Compound, Symmetry, System, Theory, Ionization potential [eV]
CrMg5S6 (10-1), C2/m, "S termination above Mg5CrS4, from the bulk band edges", HSE06, 4.3